Simulation summary

Formula & Symmetry & Case & Functional & Mean outward shift of the defect site's first shell of neighbours [Å] & Largest shift of a host atom [Å] \\
\hline
WMo3C2 & P2 & neutral Mo vacancy (site 1 of 3), 24-atom cell & r2SCAN meta-GGA & -0.056 & 0.118 \\
MoIr5Al4 & P4/mmm & neutral molybdenum vacancy defect (Vac_Mo), simulation box of 40 atoms & r2SCAN meta-GGA & -0.034 & 0.118 \\
CoAg3C6N6 & P-31m & neutral nitrogen-on-carbon antisite (N_C), simulation box of 32 atoms & r2SCAN meta-GGA & 0.180 & 0.385 \\
Sc3Cu2Zn & P-3m1 & neutral scandium vacancy defect (Vac_Sc) (next to 4 Cu and 4 Zn), simulation box of 36 atoms & r2SCAN meta-GGA & -0.510 & 0.997 \\
Hf3RhCo2Al3 & P31m & neutral aluminum-on-cobalt antisite (Al_Co), simulation box of 27 atoms & r2SCAN meta-GGA & 0.099 & 0.146 \\
Sc5SbTe4 & I4/m & neutral Te vacancy, 30-atom cell & r2SCAN meta-GGA & -0.496 & 1.341 \\
ordered Y3Sc0.5Al0.5N4 & R-3m & neutral scandium-on-yttrium antisite (Sc_Y) (site 3 of 3), simulation box of 48 atoms & r2SCAN meta-GGA & -0.111 & 0.214 \\
Sr2CuF6 & Cmce & neutral F vacancy (3-fold site), 36-atom cell & DFT (PBEsol) & 0.008 & 0.275 \\
Mg3Ir2PtIn3 & P-62m & neutral magnesium vacancy defect (Vac_Mg), simulation box of 27 atoms & r2SCAN meta-GGA & -0.065 & 0.212 \\
CsMnF4 & P4/n & neutral fluorine vacancy defect (Vac_F) (3-fold site), simulation box of 24 atoms & HSE06 hybrid DFT & 0.117 & 2.572 \\
La2Pt4InSi3 & P-4m2 & neutral platinum vacancy defect (Vac_Pt) (site 2 of 3), simulation box of 30 atoms & r2SCAN meta-GGA & 0.074 & 0.249 \\
Y5Pt2Ag & I4/mcm & neutral platinum vacancy defect (Vac_Pt), simulation box of 32 atoms & r2SCAN meta-GGA & 0.023 & 0.066 \\
Ga4N3P & Pmn21 & neutral nitrogen vacancy defect (Vac_N) (site 2 of 2), simulation box of 32 atoms & r2SCAN meta-GGA & -0.016 & 0.267 \\
Pd2ZnIn & P4/mmm & neutral Zn vacancy, 32-atom cell & r2SCAN meta-GGA & 0.009 & 0.065 \\
NbV3O8 & Pm & neutral O vacancy (site 8 of 8), 24-atom cell & DFT (PBEsol) & 0.023 & 0.136 \\
TaRuP & Pnma & neutral tantalum vacancy defect (Vac_Ta), simulation box of 24 atoms & r2SCAN meta-GGA & -0.008 & 0.091 \\